Simulation summary

Q: What does DFT-r2SCAN give for tetragonal Y5Ru2Bi (I4/mcm, #140)?
A: The mean interband contribution to Im ε between 800 and 2500 nm is 34.4, the mean absorption cross section per unit volume of a small sphere in water at wavelengths from 700 to 1350 nm is 5.5 μm² per μm³ and the mean absorption cross section per unit volume of a small sphere in water at wavelengths from 400 to 700 nm is 15.2 μm² per μm³.

Q: What does DFT-r2SCAN give for HoRhGe2 (Immm)?
A: The mean interband contribution to Im ε between 800 and 2500 nm is 26.3, the mean absorption cross section per unit volume of a small sphere in water at wavelengths from 700 to 1350 nm is 6.6 μm² per μm³ and the mean absorption cross section per unit volume of a small sphere in water at wavelengths from 400 to 700 nm is 13.8 μm² per μm³.

Q: What does DFT-r2SCAN give for Hf4GaC2 (Cmcm)?
A: The mean interband contribution to Im ε between 800 and 2500 nm is 22.0, the mean absorption cross section per unit volume of a small sphere in water at wavelengths from 700 to 1350 nm is 7.3 μm² per μm³ and the mean absorption cross section per unit volume of a small sphere in water at wavelengths from 400 to 700 nm is 13.7 μm² per μm³.

Q: What does DFT-r2SCAN give for orthorhombic DyThNi4 (Pmmm, #47)?
A: The mean interband contribution to Im ε between 800 and 2500 nm is 35.4, the mean absorption cross section per unit volume of a small sphere in water at wavelengths from 700 to 1350 nm is 4.3 μm² per μm³ and the mean absorption cross section per unit volume of a small sphere in water at wavelengths from 400 to 700 nm is 13.0 μm² per μm³.

Q: What does DFT-r2SCAN give for triclinic Mg2Ti8N11 (P-1, #2)?
A: The mean interband contribution to Im ε between 800 and 2500 nm is 12.4, the mean absorption cross section per unit volume of a small sphere in water at wavelengths from 700 to 1350 nm is 13.4 μm² per μm³ and the mean absorption cross section per unit volume of a small sphere in water at wavelengths from 400 to 700 nm is 11.7 μm² per μm³.

Q: What does DFT-r2SCAN give for tetragonal Ca8Mg2NiPt (P422, #89)?
A: The mean interband contribution to Im ε between 800 and 2500 nm is 26.0, the mean absorption cross section per unit volume of a small sphere in water at wavelengths from 700 to 1350 nm is 5.5 μm² per μm³ and the mean absorption cross section per unit volume of a small sphere in water at wavelengths from 400 to 700 nm is 55.9 μm² per μm³.

Task: estimate the DFT-r2SCAN result for monoclinic Ca5Sm2Rh (C2/m, #12).
Answer: mean interband contribution to Im ε between 800 and 2500 nm 26.8, mean absorption cross section per unit volume of a small sphere in water at wavelengths from 700 to 1350 nm 7.6 μm² per μm³ and mean absorption cross section per unit volume of a small sphere in water at wavelengths from 400 to 700 nm 41.5 μm² per μm³

Task: estimate the DFT-r2SCAN result for hexagonal SmRhIn (P-62m, #189).
Answer: mean interband contribution to Im ε between 800 and 2500 nm 43.6, mean absorption cross section per unit volume of a small sphere in water at wavelengths from 700 to 1350 nm 6.6 μm² per μm³ and mean absorption cross section per unit volume of a small sphere in water at wavelengths from 400 to 700 nm 14.9 μm² per μm³

Q: What does DFT-r2SCAN give for Ba5Bi6O18 (R3)?
A: The mean interband contribution to Im ε between 800 and 2500 nm is 6.1, the mean absorption cross section per unit volume of a small sphere in water at wavelengths from 700 to 1350 nm is 15.2 μm² per μm³ and the mean absorption cross section per unit volume of a small sphere in water at wavelengths from 400 to 700 nm is 10.1 μm² per μm³.

Q: What does DFT-r2SCAN give for hexagonal MgTi2WN4 (P6_3/mmc, #194)?
A: The mean interband contribution to Im ε between 800 and 2500 nm is 31.2, the mean absorption cross section per unit volume of a small sphere in water at wavelengths from 700 to 1350 nm is 12.2 μm² per μm³ and the mean absorption cross section per unit volume of a small sphere in water at wavelengths from 400 to 700 nm is 13.5 μm² per μm³.

Q: What does DFT-r2SCAN give for hexagonal Ho3Zr2Al4 (P6_3/mcm, #193)?
A: The mean interband contribution to Im ε between 800 and 2500 nm is 43.9, the mean absorption cross section per unit volume of a small sphere in water at wavelengths from 700 to 1350 nm is 5.1 μm² per μm³ and the mean absorption cross section per unit volume of a small sphere in water at wavelengths from 400 to 700 nm is 19.4 μm² per μm³.

Q: What does DFT-r2SCAN give for hexagonal Sc4AlO3 (P6_3/mmc, #194)?
A: The mean interband contribution to Im ε between 800 and 2500 nm is 48.6, the mean absorption cross section per unit volume of a small sphere in water at wavelengths from 700 to 1350 nm is 3.8 μm² per μm³ and the mean absorption cross section per unit volume of a small sphere in water at wavelengths from 400 to 700 nm is 37.9 μm² per μm³.

Q: What does DFT-r2SCAN give for monoclinic Ta2Zn3Al14Si (C2/m, #12)?
A: The mean interband contribution to Im ε between 800 and 2500 nm is 93.5, the mean absorption cross section per unit volume of a small sphere in water at wavelengths from 700 to 1350 nm is 2.1 μm² per μm³ and the mean absorption cross section per unit volume of a small sphere in water at wavelengths from 400 to 700 nm is 6.8 μm² per μm³.

Q: What does DFT-r2SCAN give for cubic Hf27N26 (Fm-3m, #225)?
A: The mean interband contribution to Im ε between 800 and 2500 nm is 58.2, the mean absorption cross section per unit volume of a small sphere in water at wavelengths from 700 to 1350 nm is 2.2 μm² per μm³ and the mean absorption cross section per unit volume of a small sphere in water at wavelengths from 400 to 700 nm is 43.8 μm² per μm³.

Q: What does DFT-r2SCAN give for Sc3Ga5 (Pnma)?
A: The mean interband contribution to Im ε between 800 and 2500 nm is 44.9, the mean absorption cross section per unit volume of a small sphere in water at wavelengths from 700 to 1350 nm is 4.8 μm² per μm³ and the mean absorption cross section per unit volume of a small sphere in water at wavelengths from 400 to 700 nm is 15.0 μm² per μm³.

Task: estimate the DFT-r2SCAN result for tetragonal SrPd2Al2 (P4/nmm, #129).
Answer: mean interband contribution to Im ε between 800 and 2500 nm 43.8, mean absorption cross section per unit volume of a small sphere in water at wavelengths from 700 to 1350 nm 3.6 μm² per μm³ and mean absorption cross section per unit volume of a small sphere in water at wavelengths from 400 to 700 nm 37.1 μm² per μm³